Relaxed structures from a DFT study of Ca on Ga's site in Ga3AlP4 (P-43m)

They can include metastable forms and reference structures, such as a clean host or a free molecule. Learned potentials proposed many of the starting structures, and made any amorphous part.

A periodic cell (Al6CaGa17P24, net moment 1 μB), relaxed in HSE06:
48
Lattice="-5.4595 -5.4595 5.4595 -5.4595 5.4595 5.4595 -5.4595 0 -10.9189" pbc="T T T"
Ga -8.183 -0.057 -8.138
P -9.551 -1.43 -6.795
P -6.896 1.224 -6.703
Al -10.836 0.085 -5.537
Al -10.872 5.407 -5.464
Ga -8.135 -2.779 -5.436
Al -5.453 -0.049 -5.417
Ga -8.179 2.674 -5.426
P -9.442 -4.231 -4.184
P -4.063 1.336 -4.091
P -12.267 4.083 -4.082
P -6.798 -1.405 -4.043
P -9.545 1.354 -4.04
Ca -11.083 -2.556 -2.891
Ga -5.454 -2.74 -2.669
Ga -8.13 0.003 -2.683
Ga -2.722 -0.027 -2.725
Ga -10.902 2.73 -2.715
P -12.235 1.35 -1.366
P -6.773 1.392 -1.353
P -9.536 4.085 -1.351
P -4.087 -1.36 -1.334
P -9.434 -1.26 -1.238
Ga -8.164 -2.73 0.026
Al -10.871 0.011 0.045
Al -5.458 -0.007 0.015
Ga -8.182 2.718 0.001
P -12.246 -1.4 1.36
P -6.809 -1.362 1.398
P -4.074 1.323 1.383
P -9.553 1.4 1.405
P -6.81 4.094 1.352
Ga -10.892 -2.753 2.7
Ga -13.612 -0.045 2.724
Ga -8.18 0.018 2.721
Ga -5.439 2.733 2.678
Ga -5.492 -2.721 2.765
P -6.806 -4.138 4.106
P -9.568 -1.349 4.058
P -12.283 1.341 4.118
P -6.812 1.406 4.067
P -4.082 4.03 4.084
Ga -8.259 -2.801 5.381
Al -10.913 0.001 5.463
Ga -8.174 2.741 5.474
P -7.181 -0.992 6.448
P -9.59 1.41 6.83
Ga -8.272 0.08 8.255

A periodic cell (Al6CaGa17P24, charge +3), relaxed in HSE06 with forces of up to 0.14 eV/Å left:
48
Lattice="-5.4595 -5.4595 5.4595 -5.4595 5.4595 5.4595 -5.4595 0 -10.9189" pbc="T T T"
P -7.279 0.966 -6.524
Ga -8.378 -2.683 -5.442
Al -5.491 -0.095 -5.429
Ga -8.393 2.712 -5.37
P -11.942 -1.739 -4.289
P -10.26 -3.445 -4.126
P -6.86 -1.448 -4.096
P -9.661 1.293 -4.026
Ga -2.775 -0.065 -2.856
Ga -8.071 0.083 -2.81
Ga -13.576 -0.094 -2.688
Ga -11.018 2.721 -2.733
Ca -11.06 -2.582 -1.656
P -4.074 -1.359 -1.375
P -6.738 1.423 -1.4
P -9.606 4.056 -1.392
P -15.051 -1.314 -1.324
P -12.352 1.387 -1.31
P -9.153 -0.91 -1.011
Al -5.421 0.019 -0.032
Ga -8.141 2.723 -0.035
Ga -8.096 -2.729 0.052
Al -10.924 0.197 0.109
P -9.59 -4.083 1.264
P -12.273 -1.388 1.279
P -4.09 1.432 1.299
P -6.795 4.087 1.303
P -6.72 -1.365 1.367
P -9.47 1.428 1.413
Ga -2.813 -0.058 2.556
Ga -5.411 -2.862 2.667
Ga -10.845 -2.698 2.689
Ga -8.101 -0.002 2.717
Ga -5.451 2.751 2.709
Ga -10.875 2.747 2.761
Ga -13.423 -0.232 2.956
P -6.905 -4.154 3.914
P -4.127 -1.41 3.956
P -9.502 -1.343 4.035
P -12.238 1.383 4.1
P -6.771 1.365 4.079
Ga -8.163 -2.782 5.317
Al -5.562 -5.299 5.427
Al -5.417 -0.056 5.362
Al -10.848 -0.032 5.445
Ga -8.142 2.718 5.414
P -9.417 1.269 6.78
P -6.797 4.11 6.76

A periodic cell (Al6CaGa17P24, charge +2, net moment 1 μB), relaxed in HSE06 with forces of up to 0.16 eV/Å left:
48
Lattice="-5.4595 -5.4595 5.4595 -5.4595 5.4595 5.4595 -5.4595 0 -10.9189" pbc="T T T"
P -7.257 0.988 -6.537
Ga -8.37 -2.66 -5.448
Al -5.53 -0.086 -5.42
Ga -8.388 2.687 -5.368
P -11.935 -1.728 -4.348
P -10.258 -3.438 -4.155
P -4.142 1.365 -4.185
P -6.85 -1.463 -4.067
P -9.667 1.309 -4.014
Ga -2.788 -0.072 -2.858
Ga -8.076 0.083 -2.805
Ga -5.429 -2.72 -2.682
Ga -13.572 -0.087 -2.697
Ga -11.021 2.714 -2.713
Ca -11.131 -2.523 -1.74
P -4.078 -1.36 -1.36
P -6.747 1.421 -1.409
P -9.616 4.061 -1.371
P -15.033 -1.316 -1.321
P -12.354 1.376 -1.289
P -9.173 -0.942 -1.032
Al -5.433 0.023 -0.026
Ga -8.15 2.712 -0.028
Ga -8.114 -2.729 0.061
Al -10.894 0.184 0.116
P -12.276 -1.384 1.282
P -4.086 1.43 1.294
P -6.796 4.078 1.311
P -6.718 -1.389 1.367
P -9.479 1.432 1.441
Ga -2.792 -0.04 2.557
Ga -5.412 -2.85 2.687
Ga -10.851 -2.699 2.697
Ga -8.09 -0.007 2.711
Ga -5.436 2.755 2.712
Ga -13.416 -0.25 2.974
P -6.906 -4.171 3.909
P -4.098 -1.395 3.928
P -9.499 -1.338 4.034
P -12.24 1.369 4.126
P -6.762 1.367 4.075
Ga -8.17 -2.793 5.301
Al -5.377 -0.04 5.341
Al -5.555 -5.301 5.423
Ga -8.133 2.722 5.417
Al -10.848 -0.039 5.455
P -9.421 1.275 6.782
P -6.783 4.111 6.762

A periodic cell (Al6CaGa17P24, charge +1), relaxed in HSE06 with forces of up to 0.17 eV/Å left:
48
Lattice="-5.4595 -5.4595 5.4595 -5.4595 5.4595 5.4595 -5.4595 0 -10.9189" pbc="T T T"
Ga -8.16 -0.028 -8.148
P -9.535 -1.427 -6.818
P -6.827 1.319 -6.813
Al -5.492 -0.028 -5.476
Ga -8.196 2.624 -5.473
Ga -8.185 -2.832 -5.448
Al -10.885 5.438 -5.44
P -9.56 -4.122 -4.098
P -6.806 -1.434 -4.099
P -9.577 1.318 -4.061
P -4.101 1.306 -4.09
P -12.266 4.088 -4.082
Ga -8.096 0.009 -2.759
Ga -5.464 -2.736 -2.674
Ca -10.917 -2.224 -2.701
Ga -2.725 -0.04 -2.729
Ga -10.92 2.711 -2.728
P -12.26 1.313 -1.396
P -6.784 1.387 -1.352
P -9.567 4.089 -1.38
P -4.087 -1.377 -1.348
P -9.199 -1.087 -0.988
Al -5.446 -0.014 0.007
Ga -8.203 2.736 -0.036
Ga -8.112 -2.83 0.088
Al -10.951 0.039 0.097
P -6.827 4.08 1.347
P -12.307 -1.425 1.352
P -6.782 -1.35 1.416
P -4.081 1.326 1.372
P -9.539 1.408 1.391
Ga -10.904 -2.742 2.682
Ga -13.682 -0.022 2.68
Ga -8.184 0.012 2.729
Ga -5.447 2.724 2.675
Ga -5.472 -2.75 2.767
P -9.595 -1.355 4.033
P -6.815 -4.148 4.092
P -12.292 1.322 4.084
P -6.83 1.401 4.075
P -4.11 4.031 4.102
Ga -8.261 -2.815 5.364
Al -10.925 -0.019 5.446
Al -5.421 0.028 5.372
Ga -8.169 2.735 5.49
P -7.146 -1.112 6.472
P -9.592 1.387 6.805
Ga -8.276 0.008 8.206

A periodic cell (Al6CaGa17P24, charge +1), relaxed in HSE06:
48
Lattice="-5.4595 -5.4595 5.4595 -5.4595 5.4595 5.4595 -5.4595 0 -10.9189" pbc="T T T"
Ga -8.172 -0.037 -8.167
P -9.533 -1.423 -6.819
P -6.86 1.294 -6.784
Ga -8.172 -2.805 -5.451
Al -5.48 -0.034 -5.467
Ga -8.203 2.652 -5.467
Al -10.897 5.431 -5.449
P -9.525 -4.151 -4.13
P -6.8 -1.425 -4.09
P -9.574 1.331 -4.064
P -4.1 1.315 -4.092
P -12.274 4.076 -4.091
Ga -8.082 0.036 -2.778
Ga -5.455 -2.73 -2.675
Ca -10.922 -2.301 -2.711
Ga -2.727 -0.037 -2.731
Ga -10.919 2.722 -2.728
P -12.259 1.326 -1.392
P -6.78 1.384 -1.357
P -9.559 4.079 -1.371
P -4.08 -1.376 -1.341
P -9.195 -1.063 -0.994
Al -5.449 -0.018 0.005
Ga -8.197 2.724 -0.021
Ga -8.1 -2.833 0.09
Al -10.967 0.052 0.106
P -6.833 4.08 1.342
P -12.301 -1.42 1.355
P -6.793 -1.366 1.403
P -4.093 1.324 1.377
P -9.542 1.394 1.401
Ga -10.903 -2.741 2.688
Ga -13.666 -0.03 2.702
Ga -8.186 -0.006 2.729
Ga -5.455 2.731 2.679
Ga -5.472 -2.743 2.768
P -6.816 -4.144 4.09
P -9.582 -1.366 4.053
P -12.282 1.322 4.083
P -6.828 1.388 4.063
P -4.111 4.039 4.094
Ga -8.275 -2.832 5.365
Al -5.398 0.046 5.359
Al -10.927 -0.02 5.453
Ga -8.177 2.723 5.477
P -7.171 -1.071 6.456
P -9.596 1.385 6.813
Ga -8.291 0.037 8.231

A periodic cell (Al6CaGa17P24, charge +1, net moment 2 μB), relaxed in DD-RSH-CAM with forces of up to 0.16 eV/Å left:
48
Lattice="-5.4595 -5.4595 5.4595 -5.4595 5.4595 5.4595 -5.4595 0 -10.9189" pbc="T T T"
P -6.957 1.185 -6.697
Ga -8.191 -2.793 -5.461
Ga -8.233 2.681 -5.451
Al -10.904 5.431 -5.465
Al -5.463 -0.068 -5.447
P -9.538 -4.155 -4.142
P -6.815 -1.432 -4.092
P -9.595 1.331 -4.075
P -4.108 1.315 -4.105
Ga -8.099 0.038 -2.793
Ga -5.468 -2.747 -2.685
Ga -2.736 -0.045 -2.746
Ga -10.938 2.72 -2.727
Ca -11.037 -2.433 -2.638
P -4.096 -1.382 -1.357
P -12.277 1.328 -1.389
P -6.778 1.375 -1.367
P -9.563 4.073 -1.378
P -9.251 -1.091 -1.065
Al -5.455 -0.025 -0.013
Ga -8.193 2.717 -0.031
Ga -8.123 -2.824 0.058
Al -10.96 0.054 0.074
P -12.296 -1.402 1.332
P -6.828 4.079 1.331
P -6.802 -1.366 1.376
P -4.105 1.323 1.356
P -9.548 1.388 1.384
Ga -5.492 -2.754 2.745
Ga -10.914 -2.742 2.679
Ga -2.753 -0.069 2.715
Ga -13.669 -0.029 2.692
Ga -8.19 -0.011 2.711
Ga -5.458 2.728 2.676
P -9.584 -1.368 4.044
P -6.829 1.381 4.048
P -6.824 -4.154 4.078
P -4.107 -1.428 4.092
P -12.286 1.31 4.081
P -4.11 4.054 4.081
Ga -8.264 -2.824 5.362
Al -10.927 -0.031 5.441
Al -5.41 0.044 5.356
Ga -8.184 2.717 5.454
P -7.128 -1.092 6.48
P -9.608 1.38 6.79
P -6.816 4.072 6.806
Ga -8.287 0.047 8.206

A periodic cell (Al6CaGa17P24, net moment 1 μB), relaxed in DD-RSH-CAM:
48
Lattice="-5.4595 -5.4595 5.4595 -5.4595 5.4595 5.4595 -5.4595 0 -10.9189" pbc="T T T"
P -6.917 1.228 -6.741
Ga -8.198 -2.788 -5.485
Al -5.502 -0.054 -5.452
Ga -8.233 2.671 -5.483
P -9.501 -4.216 -4.193
P -6.832 -1.426 -4.085
P -9.604 1.344 -4.097
P -4.114 1.317 -4.106
Ga -8.102 0.08 -2.797
Ga -5.472 -2.721 -2.676
Ga -2.729 -0.024 -2.734
Ga -10.929 2.726 -2.738
Ca -10.756 -2.518 -2.546
P -12.283 1.343 -1.408
P -6.772 1.403 -1.366
P -9.57 4.089 -1.373
P -4.099 -1.362 -1.348
P -9.181 -0.987 -0.975
Al -5.451 0.001 0
Ga -8.197 2.738 -0.022
Ga -8.113 -2.81 0.08
Al -10.983 0.091 0.086
P -12.282 -1.42 1.325
P -4.09 1.344 1.347
P -6.827 4.097 1.334
P -6.795 -1.348 1.396
P -9.556 1.412 1.399
Ga -10.884 -2.713 2.691
Ga -13.654 -0.051 2.678
Ga -8.191 0.012 2.735
Ga -2.756 -0.047 2.735
Ga -5.455 2.729 2.676
Ga -5.471 -2.748 2.76
P -6.836 -4.125 4.092
P -9.569 -1.358 4.068
P -4.126 -1.392 4.111
P -12.295 1.322 4.077
P -6.821 1.403 4.052
P -4.105 4.064 4.054
Ga -8.209 -2.737 5.426
Al -10.923 -0.009 5.446
Al -5.507 0.016 5.41
Al -5.456 5.415 5.425
Ga -8.188 2.719 5.463
P -6.937 -1.262 6.687
P -9.603 1.384 6.806
P -6.826 4.086 6.812
Ga -8.238 0.004 8.139

A periodic cell (Al6CaGa17P24, charge -1), relaxed in DD-RSH-CAM:
48
Lattice="-5.4595 -5.4595 5.4595 -5.4595 5.4595 5.4595 -5.4595 0 -10.9189" pbc="T T T"
P -9.586 -1.4 -6.788
P -6.958 1.176 -6.67
Ga -8.156 -2.765 -5.469
Al -5.481 -0.058 -5.413
Ga -8.221 2.693 -5.448
P -9.426 -4.272 -4.24
P -4.086 1.339 -4.108
P -9.579 1.356 -4.076
P -12.275 4.096 -4.098
P -6.823 -1.404 -4.043
Ca -10.923 -2.689 -2.719
Ga -5.465 -2.725 -2.668
Ga -8.143 0.045 -2.711
Ga -2.728 -0.011 -2.731
Ga -10.918 2.727 -2.729
P -12.255 1.355 -1.382
P -6.767 1.404 -1.363
P -9.558 4.097 -1.361
P -4.094 -1.352 -1.338
P -9.384 -1.179 -1.178
Ga -8.151 -2.714 0.044
Al -5.455 0.008 0.009
Al -10.893 0.051 0.045
Ga -8.191 2.729 -0.01
P -12.249 -1.399 1.327
P -6.82 4.107 1.337
P -6.794 -1.347 1.402
P -4.077 1.348 1.35
P -9.562 1.417 1.409
Ga -10.891 -2.725 2.692
Ga -13.611 -0.055 2.704
Ga -8.186 0.023 2.73
Ga -5.448 2.736 2.668
Ga -5.482 -2.728 2.766
Ga -2.766 -0.058 2.753
P -6.81 1.418 4.048
P -4.09 4.059 4.045
P -6.829 -4.121 4.106
P -9.579 -1.346 4.057
P -12.296 1.347 4.109
Ga -8.222 -2.714 5.413
Al -5.48 0.052 5.414
Al -5.434 5.404 5.416
Al -10.92 0.008 5.451
Ga -8.181 2.729 5.468
P -6.984 -1.182 6.636
P -9.603 1.402 6.822
Ga -8.228 0.043 8.167

A periodic cell (Al6CaGa17P24, net moment 1 μB), relaxed in DD-RSH-CAM:
48
Lattice="-5.4595 -5.4595 5.4595 -5.4595 5.4595 5.4595 -5.4595 0 -10.9189" pbc="T T T"
Ga -8.178 -0.056 -8.136
P -9.552 -1.428 -6.792
P -9.544 4.029 -6.832
P -6.881 1.229 -6.707
Al -10.835 0.085 -5.537
Al -10.871 5.406 -5.464
Ga -8.137 -2.779 -5.433
Al -5.452 -0.049 -5.417
Ga -8.174 2.674 -5.428
P -9.456 -4.226 -4.18
P -4.066 1.333 -4.094
P -12.263 4.087 -4.085
P -6.797 -1.403 -4.044
P -9.546 1.351 -4.043
Ca -11.091 -2.551 -2.898
Ga -5.454 -2.739 -2.666
Ga -8.133 0 -2.682
Ga -2.721 -0.028 -2.724
Ga -10.902 2.73 -2.715
P -12.231 1.348 -1.362
P -6.771 1.388 -1.351
P -4.088 -1.358 -1.329
P -9.54 4.089 -1.349
P -9.449 -1.265 -1.244
Ga -8.169 -2.73 0.022
Al -10.87 0.011 0.046
Al -5.457 -0.006 0.015
Ga -8.183 2.717 0
P -6.809 4.097 1.348
P -12.244 -1.395 1.358
P -6.809 -1.36 1.392
P -4.074 1.318 1.382
P -9.557 1.399 1.405
Ga -10.891 -2.752 2.701
Ga -13.616 -0.042 2.723
Ga -8.179 0.018 2.722
Ga -5.439 2.733 2.676
Ga -5.492 -2.72 2.764
P -6.801 -4.143 4.109
P -9.568 -1.346 4.063
P -12.282 1.338 4.12
P -6.808 1.404 4.068
Ga -8.255 -2.804 5.384
Al -10.913 0.001 5.463
Ga -8.172 2.739 5.475
P -7.174 -0.989 6.446
P -9.592 1.406 6.828
Ga -8.27 0.077 8.258

A periodic cell (Al6CaGa17P24, charge +3), relaxed in DD-RSH-CAM:
48
Lattice="-5.4595 -5.4595 5.4595 -5.4595 5.4595 5.4595 -5.4595 0 -10.9189" pbc="T T T"
P -7.282 0.964 -6.514
Ga -8.376 -2.686 -5.441
Al -5.491 -0.094 -5.43
Ga -8.399 2.716 -5.362
P -11.932 -1.747 -4.281
P -10.265 -3.455 -4.126
P -6.85 -1.451 -4.099
P -9.674 1.289 -4.024
Ga -2.778 -0.065 -2.852
Ga -8.069 0.082 -2.819
Ga -13.569 -0.107 -2.693
Ga -11.024 2.723 -2.726
Ca -11.06 -2.58 -1.641
P -4.081 -1.352 -1.366
P -6.738 1.422 -1.406
P -9.61 4.066 -1.393
P -15.053 -1.309 -1.319
P -12.356 1.378 -1.307
P -9.153 -0.9 -1.006
Al -5.423 0.03 -0.034
Ga -8.142 2.727 -0.043
Ga -8.095 -2.729 0.054
Al -10.926 0.199 0.107
P -9.593 -4.087 1.26
P -12.272 -1.379 1.276
P -4.097 1.432 1.307
P -6.797 4.094 1.3
P -6.706 -1.363 1.359
P -9.471 1.427 1.408
Ga -2.808 -0.059 2.553
Ga -5.403 -2.868 2.66
Ga -10.842 -2.692 2.688
Ga -8.098 -0.004 2.708
Ga -5.458 2.756 2.715
Ga -10.873 2.746 2.765
Ga -13.434 -0.216 2.945
P -6.902 -4.15 3.917
P -4.129 -1.411 3.955
P -9.499 -1.334 4.037
P -12.235 1.382 4.106
P -6.765 1.351 4.082
Ga -8.166 -2.782 5.323
Al -5.568 -5.302 5.426
Al -5.412 -0.064 5.365
Al -10.849 -0.033 5.443
Ga -8.14 2.716 5.404
P -9.409 1.258 6.77
P -6.795 4.105 6.754

A periodic cell (Al6CaGa17P24, charge +2, net moment 1 μB), relaxed in DD-RSH-CAM:
48
Lattice="-5.4595 -5.4595 5.4595 -5.4595 5.4595 5.4595 -5.4595 0 -10.9189" pbc="T T T"
P -7.259 0.991 -6.53
Ga -8.365 -2.667 -5.445
Al -5.533 -0.082 -5.42
Ga -8.393 2.691 -5.359
P -11.929 -1.736 -4.344
P -10.263 -3.447 -4.158
P -4.143 1.359 -4.187
P -6.841 -1.466 -4.07
P -9.678 1.302 -4.013
Ga -2.789 -0.073 -2.853
Ga -8.074 0.082 -2.813
Ga -5.43 -2.721 -2.674
Ga -13.563 -0.095 -2.7
Ga -11.023 2.717 -2.709
Ca -11.133 -2.512 -1.734
P -4.084 -1.355 -1.352
P -6.745 1.421 -1.414
P -9.622 4.072 -1.368
P -15.033 -1.313 -1.32
P -12.35 1.369 -1.286
P -9.172 -0.932 -1.027
Al -5.435 0.032 -0.028
Ga -8.153 2.713 -0.035
Ga -8.115 -2.729 0.063
Al -10.895 0.184 0.118
P -12.274 -1.377 1.281
P -4.094 1.43 1.302
P -6.797 4.084 1.304
P -6.706 -1.385 1.361
P -9.482 1.434 1.439
Ga -2.787 -0.041 2.556
Ga -5.405 -2.856 2.679
Ga -10.847 -2.695 2.696
Ga -8.089 -0.008 2.701
Ga -5.444 2.76 2.717
Ga -13.43 -0.236 2.963
P -6.9 -4.169 3.912
P -4.097 -1.398 3.929
P -9.498 -1.329 4.036
P -12.243 1.365 4.131
P -6.758 1.353 4.078
Ga -8.175 -2.795 5.304
Al -5.373 -0.048 5.343
Al -5.557 -5.308 5.42
Ga -8.131 2.721 5.409
Al -10.849 -0.038 5.453
P -9.411 1.265 6.774
P -6.781 4.107 6.757

A periodic cell (Al6CaGa17P24, charge +1), relaxed in DD-RSH-CAM:
48
Lattice="-5.4595 -5.4595 5.4595 -5.4595 5.4595 5.4595 -5.4595 0 -10.9189" pbc="T T T"
Ga -8.155 -0.028 -8.154
P -9.532 -1.414 -6.812
P -6.821 1.316 -6.807
Ga -8.184 -2.83 -5.45
Al -5.486 -0.032 -5.476
Ga -8.198 2.627 -5.471
Al -10.892 5.434 -5.439
P -9.564 -4.127 -4.104
P -6.808 -1.425 -4.105
P -9.576 1.309 -4.065
P -4.108 1.304 -4.089
P -12.267 4.08 -4.088
Ga -8.094 0.01 -2.756
Ga -5.467 -2.73 -2.677
Ca -10.916 -2.206 -2.702
Ga -2.726 -0.043 -2.731
Ga -10.919 2.706 -2.728
P -12.261 1.306 -1.393
P -9.567 4.081 -1.373
P -4.093 -1.372 -1.345
P -6.775 1.383 -1.345
P -9.199 -1.083 -0.979
Al -5.447 -0.017 0.011
Ga -8.198 2.732 -0.03
Ga -8.11 -2.836 0.091
Al -10.951 0.043 0.097
P -12.308 -1.412 1.344
P -6.82 4.084 1.345
P -6.78 -1.35 1.416
P -4.085 1.323 1.372
P -9.543 1.407 1.393
Ga -10.91 -2.737 2.679
Ga -13.686 -0.024 2.686
Ga -8.183 0.012 2.729
Ga -5.443 2.728 2.678
Ga -5.467 -2.746 2.771
P -9.597 -1.354 4.032
P -6.81 -4.153 4.09
P -12.287 1.319 4.083
P -6.825 1.398 4.074
P -4.109 4.041 4.109
Ga -8.262 -2.821 5.36
Al -10.924 -0.022 5.442
Al -5.421 0.03 5.372
Ga -8.174 2.729 5.485
P -7.147 -1.108 6.463
P -9.602 1.383 6.8
Ga -8.278 0.01 8.203

A periodic cell (Al6CaGa17P24, charge +1), relaxed in DD-RSH-CAM:
48
Lattice="-5.4595 -5.4595 5.4595 -5.4595 5.4595 5.4595 -5.4595 0 -10.9189" pbc="T T T"
Ga -8.185 -0.044 -8.177
P -9.55 -1.421 -6.818
P -6.87 1.281 -6.785
Ga -8.181 -2.809 -5.466
Al -5.489 -0.042 -5.472
Ga -8.213 2.653 -5.475
P -9.529 -4.177 -4.155
P -6.818 -1.426 -4.104
P -9.586 1.321 -4.083
P -4.114 1.305 -4.1
Ga -8.099 0.033 -2.785
Ga -5.453 2.711 -2.775
Ga -5.471 -2.736 -2.689
Ca -10.923 -2.35 -2.743
Ga -2.739 -0.047 -2.738
Ga -10.925 2.715 -2.741
P -12.265 1.319 -1.403
P -6.786 1.373 -1.358
P -9.574 4.074 -1.376
P -4.1 -1.381 -1.349
P -9.236 -1.076 -1.025
Al -5.464 -0.031 -0.001
Ga -8.209 2.716 -0.028
Ga -8.126 -2.839 0.068
Al -10.979 0.043 0.089
P -12.305 -1.422 1.344
P -6.841 4.075 1.331
P -6.814 -1.374 1.388
P -4.11 1.312 1.367
P -9.56 1.384 1.389
Ga -13.674 -0.041 2.698
Ga -8.203 -0.015 2.721
Ga -5.471 2.721 2.671
Ga -5.485 -2.744 2.757
P -6.823 -4.152 4.082
P -9.589 -1.376 4.058
P -12.29 1.312 4.075
P -6.844 1.38 4.056
P -4.126 4.031 4.086
Ga -8.273 -2.839 5.373
Al -10.936 -0.028 5.446
Al -5.418 0.042 5.354
Ga -8.194 2.716 5.469
Al -5.454 5.418 5.455
P -7.163 -1.077 6.469
P -9.614 1.375 6.805
P -6.824 4.07 6.817
Ga -8.302 0.033 8.226
